{"formula": "dimerized Si0.5Ge0.5(100)-(2×1) with all dimer atoms singly capped by hydrogen", "case": "etch step (*Si)2Ge(OH)2 + H2O(g) → (*Si)Ge(OH)3 + *SiH (H2O breaking the Ge-Si back bond; once the site has reacted with 1 H2O), Ge center, neighbors before reaction O (1.79 Å), O (1.80 Å), Si (2.40 Å) and Si (2.41 Å), scission of the 2.41 Å bond, 1.22 nm² cell", "xc": "r²SCAN+rVV10", "remark": "one random arrangement of the alloy", "Ge-O distance at the transition state (a bond that the reaction forms) [Å]": 2.01, "Si-H distance at the transition state (a bond that the reaction forms) [Å]": 2.23, "oxygen–hydrogen separation in the transition state for the bond that breaks [angstrom]": 1.00, "germanium–silicon separation in the transition state for the bond that breaks [angstrom]": 3.45}